Cl-terminated Ge(001)-(2×1), reaction Ge2H6(g) + Cl* → GeH3* + GeH3Cl(g) (exchange with a surface group; the two bonds swap partners) at a surface Sn atom next to Ge, surface supercell of 2.56 nm² by ωB97M-V//r²SCAN+rVV10 with a CCSD(T) cluster correction (remark: not checked against measurements; other bonds change too) => activation barrier (from the adsorbed state) 1.83 eV, transition-state energy (relative to the separated reactants) 1.41 eV, reverse barrier (from the adsorbed products) 2.13 eV, overall barrier (largest rise from any state to a later one, desorption included) 1.83 eV
Cu₃Al (Pmmn), (Oᵢ–V(Cu)) defect complex, copper vacancy on 2b, setting with a < b by r2SCAN (remark: not checked against measurements; a lower pair with a displaced host atom isn't counted) => formation energy relative to that of O's most stable site (extreme Cu-rich limit, where a native defect costs no energy) 0.07 eV, formation energy relative to that of O's most stable site (extreme Al-rich limit, where a native defect costs no energy) 0.00 eV, formation energy relative to that of O's most stable site (chemical potentials midway between their two extremes) 0.00 eV
TiAl3 (I4/mmm), Sc migration by the vacancy mechanism, on Al's site, paired with a vacancy of Al by PBEsol on r²SCAN geometries (remark: the same calculation in r2SCAN missed its lab check; an upper bound) => activation energy of diffusion at a fixed vacancy concentration 0.94 eV
interstitial O near the interface of amorphous Al2O3 on amorphous InGa3Zn2O8, 5.8 Å into the amorphous InGa3Zn2O8 from interface 1, bonded to 1 O at charge +2, bonded to 1 Ga + 2 In + 1 Zn at charge -2 by r2SCAN (remark: one site in one model; the defect moves or rebonds away from this site; its depth differs with its charge; the same calculation in HSE06 missed its lab check) => effective correlation energy U (charge 0) 0.66 eV, effective correlation energy U (charge -1) -0.61 eV
oxygen grain-boundary diffusion along the CSL Σ5 (210)[001] symmetric tilt boundary in face-centred cubic copper by PBEsol (remark: the same calculation in r2SCAN missed its lab check) => migration barrier of the interstitial O (along [001]) 0.36 eV, migration barrier of the interstitial O (along [1-20]) 0.68 eV
clean InAs(110) surface, F atom (bonded to In of the surface) of the adsorbed product of the step WF6 → WF5* + F*, coverage 0.64 × 10¹⁴ cm⁻² by PBEsol ΔSCF on r²SCAN+rVV10 geometries (remark: not checked against measurements; the product may have lower forms) => core-level F 1s binding-energy shift (relative to F bonded to W in gaseous WF6) -6.03 eV
bond scission in CH₃NH* yielding CH₃N* + H* on Si-terminated HfSi(210) (axes chosen so that b < c < a) by harmonic transition-state theory on rev-vdW-DF2 (remark: this method missed its lab check on barriers) => log10 of the forward rate constant in s⁻¹ (200 °C) 6.6, log10 of the forward rate constant in s⁻¹ (300 °C) 7.8, log10 of the forward rate constant in s⁻¹ (400 °C) 8.6, log10 of the backward rate constant in s⁻¹ (300 °C, per site at unit coverages) 0.8
Mo₃Al (Pm-3n), B at a vacancy trap on the Mo sublattice, B coordinated by 11 Mo and 1 Al, one Al displaced from its lattice site onto the Mo sublattice by r2SCAN (remark: not checked against measurements) => binding energy of interstitial B to the vacancy (positive if they attract, without zero-point energy) 3.25 eV, binding energy of interstitial B to the vacancy (positive if they attract, with zero-point energy) 3.32 eV
vertically stacked bilayer of SnSSe over SnSe₂ (SnSSe ordered S-Sn-Se from below) in AbC AbC stacking, stacking order: bottom → top, anions: uppercase, in-plane lattices: strained to match by rev-vdW-DF2 (remark: not checked against measurements) => calculated band gap 0.5 eV
clean tantalum (110) surface, ordered monolayer of the sulfonic acid C4H10O3S (R-SO3H → RSO3* + ½ H2, R = butyl), grafting density 3.72 molecules/nm², 2 per simulation cell by rev-vdW-DF2 (remark: this kind of calculation missed its lab check; such changes were mostly too negative) => change in work function on coating -3.12 eV
hydroxylated monoclinic HfO2(001), with 7.6 bridging OH per nm², etch step *Hf + *OH + HF(g) + NH3(g) → *Hf-F + H2O(g) + NH3(g) (HF turning OH into H2O, with NH3 as the proton's relay), 1.06 nm² cell by HSE06-D3(BJ)//r²SCAN+rVV10 (remark: not checked against measurements; a barrierless path may exist; a higher saddle may lie on the way; the product is barely a minimum; the saddle covers only a later part of the step; the saddle covers only part of the step) => reverse barrier (from the adsorbed products) 0.03 eV
monolayer WS₂ with an adsorbed Nb_2 cluster, lowest-energy structure found, unreacted with the surface by HSE06+D3(BJ)//r²SCAN+rVV10 (remark: the same calculation in r2SCAN+rVV10 missed its lab check) => binding energy per atom against free atoms (positive if bound) 3.28 eV
CH₃C(CH)OH* → CH₃C(CH)O* + H* on Ir(100) by rev-vdW-DF2 => O-H distance in the transition state (breaking bond) 1.35 Å, magnitude of the transition state's imaginary frequency (rigid slab) 1120 cm-1, net Bader charge on the adsorbate in the transition state -0.28 e, zero-point correction to the forward barrier -0.18 eV
initially bare GaN(10-10), after replacing 2 N by 3 O at 1.0 places per nm², reaction 2 N(surface) + 3/2 O2(g) → 3 O(surface) + N2(g), cell area 0.99 nm² by RPBE//r²SCAN+rVV10 (remark: not checked against measurements) => mean reaction energy (from zero up to this coverage) -8.17 eV
CF2 adsorbed on Ge(110), with one H on each top Ge atom, coverage 0.74 per nm², intact by r²SCAN+rVV10 (remark: at best metastable, as a reacted form is lower in r2SCAN+rVV10) => deformation energy of the surface 0.50 eV, deformation energy of the adsorbate 0.05 eV, interaction energy of the deformed adsorbate and surface -0.87 eV, nonlocal dispersion term of the adsorption energy -0.12 eV, zero-point energy change on adsorption 0.06 eV, highest harmonic wavenumber of the adsorbate 1172 cm-1
tetragonal P4mm PbZr₀.₅Ti₀.₅O₃(001) ferroelectric capacitor with Cr(001) electrodes under short-circuit boundary conditions, 16 cation planes thick, ending in (Zr,Ti)O2 below and PbO above, ordered alloy, bcc Cr strained to fit the film, abrupt single-domain model, polarized toward the top interface by r²SCAN+rVV10 (remark: not checked against measurements) => out-of-plane polarization in the film's middle as a share of the bulk's 99 %
a bilayer of ZrSSe (Se-Zr-S from the bottom) on ZrS2 sliding from AbC AbC to AbC BcA stacking, sites lettered from the bottom, anions in capitals, strained to a common lattice by LDA (remark: not checked against measurements) => peak interlayer shear stress (out of AbC AbC stacking) 679 MPa
β-phase Si₃N₄(0001) with surface group densities of 6.0 nm⁻² (NH₂) and 6.0 nm⁻² (NH), reaction N-SiH2(NEt2)* + NH2 → N-SiH2(NH2)* + NEt2 (ligand's substitution by a radical; following N-H* + SiH2(NEt2)2 → N-SiH2(NEt2)* + HNEt2; the grafted Si is bonded to one NH of the surface), surface supercell of 1.50 nm² by transition-state theory on HSE06-D3(BJ)//r²SCAN+rVV10 with a CCSD(T) cluster correction (remark: not checked against measurements) => log10 of the rate of crossing the barrier in s⁻¹ (from the gas at 1 Torr, per free site, 100 °C) -0.7, log10 of the rate of crossing the barrier in s⁻¹ (from the gas at 1 Torr, per free site, 200 °C) -0.2, log10 of the rate of crossing the barrier in s⁻¹ (from the gas at 1 Torr, per free site, 300 °C) 0.2, log10 of the rate of crossing the barrier in s⁻¹ (from the gas at 1 Torr, per free site, 400 °C) 0.5, log10 of the rate constant of crossing the barrier in s⁻¹ (from the start of the path, 100 °C) 5.9, log10 of the rate constant of crossing the barrier in s⁻¹ (from the start of the path, 200 °C) 7.0
amorphous gallium zinc oxide with an atomic Ga:Zn ratio of 1:2, Zn atom (neighbours O at 1.91, 1.97, 2.00 and 2.13 Å; nearest metal Zn at 2.86 Å; 3.69 Å from the defect) at an O vacancy (charge +2; the missing O was bonded to 1 Ga and 3 Zn; nearest metals Zn at 2.3 Å, Zn at 2.8 Å, Zn at 3.3 Å, Zn at 3.3 Å and Zn at 3.6 Å) by HSE06 on r²SCAN geometries (remark: such values missed their lab check; a learned potential made the glass; includes a lasting rearrangement of the glass) => quadrupole coupling C_Q of ⁶⁷Zn 25.0 MHz, field-gradient asymmetry η 0.26
amorphous SiO₂ after drying, with 1.4 free OH/nm² and exposed, strained Si centers, Al atom (in C2H6Al; bonded to 2 C, and to 2 O of the surface) of the adsorbed product of the step O-H* + AlMe3 → O-AlMe2* + CH4, coverage 0.69 × 10¹⁴ cm⁻² by r²SCAN on r²SCAN+rVV10 geometries (remark: one small patch, and a learned potential made the glass; the surface is metastable, as it has a lower form; the product may have lower forms) => Bader charge of Al (ground state) 2.35 e, Bader charge of Al (with the core hole, counting its charge) 2.52 e, adsorbate's gain of Bader electrons with the core hole (which overstates the charge transfer) 0.24
initially clean Pd(111) after adsorption of 22.9 F atoms per nm², reaction 1/2 F2(g) → F(surface), cell area 0.79 nm² by rev-vdW-DF2//r²SCAN+rVV10 (remark: r2SCAN+rVV10 missed its lab check; a rebuilt layer, which a real surface needn't reach; r2SCAN+rVV10's magnetism here may be an artefact) => mean reaction energy (from zero up to this coverage) -1.86 eV, mean reaction energy (from 15.3 per nm² up to this coverage) -1.69 eV
XeF₂ adsorbed on the bare (111) facet of Al, coverage 0.91 per nm², reacted: split into Xe (unbound) and 2 × F (on Al), 2 Xe-F bonds opened by vdW-DF2 (remark: the same calculation in r2SCAN+rVV10 missed its lab check) => reactive adsorption energy from the gas (negative if exothermic) -7.48 eV
an O vacancy near the interface of Si2N2O on Si(001), 4.0 Å into the amorphous Si2N2O from interface 1, at a site bonded to 2 Si, Fermi level at the VBM of Si, against O2 molecules by HISS (remark: one site in one model; not checked against measurements) => formation energy (charge +2) 6.55 eV, formation energy (charge +1) 6.98 eV, formation energy (charge 0) 5.96 eV
Rh(cyclo[CCH2CH2CHCHCH2CH2CH]) adsorbed on Rh(100) by rev-vdW-DF2 (remark: this method missed its lab check) => formation energy (against Rh(s), CH4(g) and H2(g)) 6.61 eV